{"compound": "*SiH2N(CH3)2 → *N(CH3)2 + *SiH2 on the Si-terminated (111) facet of C54-TiSi2", "method": "harmonic transition-state theory on RPBE//rev-vdW-DF2", "log10 of the rate constant of the forward reaction in s⁻¹ at 200 °C": 8.0, "log10 of the rate constant of the forward reaction in s⁻¹ at 300 °C": 9.1, "log10 of the rate constant of the forward reaction in s⁻¹ at 400 °C": 9.8, "log10 kb (s⁻¹ per site, unit coverages) at 300 °C": 11.7}
{"compound": "the gas-phase dissociative electron attachment e⁻ + HNsBu2 → CH3CH2CH(CH3)NH + CH3CHCH2CH3⁻", "system": "parent molecule: di-sec-butylamine", "method": "ωB97M-V//ωB97X-D3(BJ)", "remark": "not checked against measurements", "thermochemical onset at 0 K [eV]": 3.61}
{"compound": "(NH2 + H)/Si(100)-(2×1) with one pair on every dimer and all pairs oriented alike along the row", "system": "cell's unreacted Si-H bonds (3, held in place) around the step N-H* + SiMe3(NMe2) → N-SiMe3* + HNMe2, A_cell = 1.2 nm²", "method": "PBEsol Born charges", "remark": "not checked against measurements; the product may have lower forms; rough, from few k-points", "total IR intensity of their stretching modes after the reaction step (electric field normal to the surface) [km/mol]": 44}
{"compound": "α-cristobalite SiO2(101) slab with single (Q3) silanols at a coverage of 4.9 nm⁻²", "system": "surface O atom (bonded to H and Si, and to Al of the adsorbate; donating an H bond to Cl; 0.2 Å above the adsorbate-free surface's top heavy atom; one of 2 alike) beside reacted Al2Cl6 (split into 2 × AlCl3 (on O)), adsorbate coverage of 0.61 per nm²", "method": "r²SCAN+rVV10", "remark": "other products may be lower", "length of the O–H bond [Å]": 1.00, "length of the O–Si bond [Å]": 1.68, "bond length between surface O and adsorbate Al [Å]": 1.90, "H···acceptor distance of the hydrogen bond donated to Cl [Å]": 2.04}
{"compound": "α-BeO", "system": "substitutional F impurity at the O site, charge +1, atom: Be with 3 O at 1.59 to 1.60 Å and 1 F at 1.80 Å, 1.8 Å from the defect", "method": "PBEsol ΔSCF on r²SCAN geometries", "remark": "such values missed their lab check, which had only other elements", "Be 1s core-level shift relative to the perfect crystal [eV]": 1.33}
{"compound": "a-Al2O3/a-InGa3Zn2O8 stack", "system": "O atom (bonded to 3 Al at 1.75 to 1.97 Å; 5.6 Å into the amorphous Al2O3 from the interface) in a stack", "method": "r²SCAN ΔSCF on HSE06 geometries", "remark": "atoms' shifts narrowly missed their lab check; one small model of the interface; includes this model's interface dipole", "O 1s core-level shift with respect to the mean binding energy in the a-InGa3Zn2O8 interior [eV]": 0.22}
{"compound": "Ga2O3 (amorphous)", "system": "O atom (bonded to 3 Ga; 2.93 Å from the defect) at an O vacancy (charge +2; the missing O was bonded to 3 Ga; nearest metals Ga at 2.0 Å, Ga at 2.1 Å, Ga at 2.7 Å, Ga at 3.0 Å and Ga at 3.0 Å)", "method": "r²SCAN", "remark": "not checked against measurements; a learned potential made the glass; without the cell's charged background, about 0.2 eV higher per unit of positive charge; with the core hole its sign may differ", "O 1s binding energy shift in the initial-state approximation, relative to the O mean in the pristine film [eV]": 0.42, "initial-state chemical shift of the O 1s XPS binding energy from the same atom's defect-free value [eV]": 0.32}
{"compound": "clean GaP(110) surface", "system": "reaction Bi (adatom) + P (top layer) → Bi (top layer) + P (adatom) (an adatom's exchange into the top layer), lateral cell area of 1.25 nm²", "method": "HSE06-D3(BJ)//r²SCAN+rVV10", "remark": "not checked against measurements; a lower path may exist", "E_act [eV]": 2.00, "activation energy of the reverse reaction [eV]": 0.86}
{"compound": "organosilica glass (SiCOH) with Si:CH3 = 3:2 (model composition Si27C18O45H54)", "system": "one Ar atom, at the TS, bottleneck of one cell, d(center–nearest atom) = 1.54 Å in the unperturbed host, guest–host d_min = 2.60 Å for Ar···H", "method": "r²SCAN+rVV10", "remark": "the glass is a bond-switching model", "atoms-in-molecules (AIM) charge on argon [e]": -0.01, "greatest distance moved by any atom of the glass [Å]": 1.44, "energy cost of deforming the glass [eV]": 0.31}
{"compound": "first intermediate in the aqueous cleavage of the Si-N bond of Si(OH)3-NHSiH3 (a cluster model of silicon nitride) by H2O2 (keeping its O-O bond)", "system": "3 further explicit waters, etchant at 1 mol/L, associative path; at this point: adduct", "method": "ωB97M-V/SMD//B3LYP-D4", "Wiberg index of the scissile Si–N bond to the leaving group": 0.65, "IAO net charge q(Si) of the central atom [e]": 1.81, "charge of the departing N atom in the intrinsic atomic orbital basis [e]": -1.15}
{"compound": "free pair of neutral yttrium and rhodium atoms", "system": "energies in the center-of-mass system, classical scattering by the repulsive branch of the lowest state identified", "method": "scalar-relativistic ωB97M-V", "remark": "not checked against measurements", "σm at 100 eV [Å²]": 4.45, "σm at 300 eV [Å²]": 2.99, "σm at 1000 eV [Å²]": 1.74, "σm at 3000 eV [Å²]": 0.915}
{"compound": "the reaction Ir(Cp)* → Ir* + (Cp)* on Ir(111)", "method": "harmonic transition-state theory on r²SCAN+rVV10//rev-vdW-DF2", "remark": "the same calculation in rev-vdW-DF2 missed its lab check on barriers; DFT didn't follow the whole path", "log10 of the rate constant of the forward reaction in s⁻¹ at 200 °C": -1.2, "log10 of the rate constant of the forward reaction in s⁻¹ at 300 °C": 0.9, "log10 of the rate constant of the forward reaction in s⁻¹ at 400 °C": 2.3, "log10 kb (s⁻¹ per site, unit coverages) at 300 °C": 7.5}
{"compound": "bare Cu2O(111)", "system": "ordered monolayer of the carboxylic acid C13H23F3O2 (R-COOH → RCOO* + H*, R = 12,12,12-trifluorododecyl, H* on a surface anion), 2.15 molecules per nm², 2 per cell", "method": "BEEF-vdW on rev-vdW-DF2 geometries", "remark": "not checked against measurements; a non-stoichiometric surface may be more stable; protons moved, so the layer isn't quite the equation's product; includes a rearrangement of the surface", "average reaction energy per adsorbate (uncoated surface and gas as reference, negative = favourable) [eV]": -2.02}
{"compound": "3C-SiC (F-43m) with N on 3.7% of the Si sites (1.8×10²¹ cm⁻³)", "system": "periodic array of neutral dopants, at the undoped r2SCAN lattice, site symmetry 3m, no spin-orbit coupling", "method": "HSE06 on r²SCAN geometries", "remark": "not checked against measurements; the valence band edge is ill-defined", "doping-induced valence-band-edge shift ΔEv for the lowest split component (majority spin) [eV]": -0.030, "spectral weight of the lowest level of the split valence band edge (majority spin) [%]": 64, "doping-induced valence-band-edge shift ΔEv for the second-lowest split component (majority spin) [eV]": 0.183, "spectral weight of the second-lowest majority-spin level derived from the valence-band edge [%]": 18, "shift on doping of the third-lowest level into which the valence band edge splits (majority spin) [eV]": 0.544, "spectral weight of the third-lowest level into which the valence band edge splits (majority spin) [%]": 9}
{"compound": "gaseous Sn(NH2)4⁺", "system": "doublet, cation of: tetraamidotin", "method": "ωB97X-D3(BJ)", "energy of zero-point vibrations [eV]": 2.699}
{"compound": "8-formula-unit anatase TiO2 supercell with 1 Ge substituted for Ti", "system": "stress-free, space group P-42m, the ideal anatase cell's axes a ≤ b, single domain at 0 K and fixed strain", "method": "r²SCAN+rVV10 with PBEsol's Born charges and ε∞", "remark": "this method missed its lab check", "effective dielectric constant along the b axis over a ±1 MV/cm field range": 42.9, "b-axis polarization induced by an electric field of 1 MV/cm [μC/cm²]": 3.71, "charged energy density for a b-axis field of 1 MV/cm [J/cm³]": 1.85}